Calculations on monoclinic YSc3Al2N6 (C2, No. 5) with DFT (PBEsol) yield a hole mass (harmonic mean over directions) of 0.398 m_e.